{"formula": "magnesium gallium antimonide MgGa₂Sb₂", "sg": "R3̄m, no. 166", "xc": "WC", "lowest optical phonon frequency at Γ (imaginary shown as negative) [1/cm]": 53.51}
{"formula": "Sb₂Te₃ (diantimony tritelluride)", "sg": "R3̄m, no. 166", "case": "1 GPa", "xc": "PBE+D3(BJ)", "lowest optical phonon frequency at Γ (imaginary shown as negative) [1/cm]": 54.70}